{"formula": "Ni3Ti-type Pt3Hf", "xc": "DFT-r2SCAN", "ΔEf [eV per atom]": -1.15, "experiment": "formation enthalpy -513 kJ/mol (298 K)"}